Simulation summary

[r2SCAN] ordered In₀.₂₅Ga₀.₅Al₀.₂₅As (space group Pm), germanium-on-aluminum substitution (Ge_Al), 1-in-4 replacement: a = 7.104 Å, unit-cell parameter b = 4.083 Å, unit-cell parameter c = 7.123 Å, ⟨d⟩ from the doped site to its 4 NNs = 2.512 Å, volume change per atom = 1.020 %
[r2SCAN] Si (space group P2₁/m), aluminum at a substitutional site (Al_Si) (site 7 of 9), 1-in-36 replacement: a = 6.671 Å, unit-cell parameter b = 3.830 Å, unit-cell parameter c = 14.86 Å, ⟨d⟩ from the doped site to its 4 NNs = 2.440 Å, volume change per atom = 0.703 %
[r2SCAN] MgCdHg2S4 (space group I-42m): a = 5.864 Å, unit-cell parameter c = 11.61 Å
[r2SCAN] TiBaO₃ (space group Amm2), indium-on-titanium substitution (In_Ti), 1-in-8 replacement: a = 4.004 Å, unit-cell parameter b = 5.749 Å, unit-cell parameter c = 5.771 Å, ⟨d⟩ from the doped site to its 6 NNs = 2.156 Å, volume change per atom = 2.003 %
[r2SCAN] GeSi₅ (space group P6̄m2): a = 3.858 Å, unit-cell parameter c = 19.13 Å
[r2SCAN] YSr₄Se₅ (space group I4/m), tellurium-on-selenium substitution (Te_Se) (next to 4 Sr and 2 Y), 1-in-15 replacement: a = 9.764 Å, unit-cell parameter c = 6.171 Å, ⟨d⟩ from the doped site to its 6 NNs = 3.176 Å, volume change per atom = 1.433 %
[r2SCAN] Sr2AuSb (space group P4/mmm): a = 5.532 Å, unit-cell parameter c = 4.000 Å
[r2SCAN] Ga₃In₄Sb₇ (space group R3): a = 11.91 Å, unit-cell parameter c = 11.03 Å
[HSE06+D3] Ga₅InSe₅S (space group Cm): a = 16.55 Å, unit-cell parameter b = 3.778 Å, unit-cell parameter c = 11.98 Å, density ρ = 4.862 g/cm³, mean nearest-neighbour distance = 2.438 Å, ∠(a, c) of the conventional cell = 125.7 deg
[r2SCAN] TiPo (space group P6₃/mmc), tin-on-polonium substitution (Sn_Po), 1-in-18 replacement (remark: doubtful: the cells may differ in a second way, such as a distortion that only some of them made, so their differences needn't come from the stated change): a = 3.923 Å, unit-cell parameter c = 7.273 Å, ⟨d⟩ from the doped site to its 6 NNs = 2.719 Å, volume change per atom = 2.784 %
[r2SCAN] MoB (space group C2/c), platinum-on-molybdenum substitution (Pt_Mo), 1-in-14 replacement: a = 3.162 Å, unit-cell parameter b = 8.498 Å, unit-cell parameter c = 3.079 Å, ⟨d⟩ from the doped site to its 7 NNs = 2.371 Å, volume change per atom = 0.426 %
[PBEsol] Heusler Co2MnGa (space group Fm-3m), Re substituting for Ga, 12.5% Re: a = 5.661 Å, ⟨d⟩ from the doped site to its 8 NNs = 2.419 Å, volume change per atom = 1.294 %
[r2SCAN] HgGa2Se3Te (space group P1): a = 5.883 Å, unit-cell parameter b = 5.967 Å, unit-cell parameter c = 6.853 Å
[PBEsol] Ni₆Pd (space group I4/mmm), cobalt-on-nickel substitution (Co_Ni) (site 2 of 3), 1-in-30 replacement: a = 2.527 Å, unit-cell parameter c = 24.24 Å, ⟨d⟩ from the doped site to its 12 NNs = 2.460 Å, volume change per atom = 0.018 %
[PBEsol] Pt₆IrFe (space group C2/m), aluminum-on-iron substitution (Al_Fe), 1-in-4 replacement: a = 5.457 Å, unit-cell parameter b = 5.456 Å, unit-cell parameter c = 8.293 Å, ⟨d⟩ from the doped site to its 12 NNs = 2.705 Å, volume change per atom = 0.221 %
[r2SCAN] Au12Cu3Zn (space group P4/mmm): a = 4.010 Å, unit-cell parameter c = 16.18 Å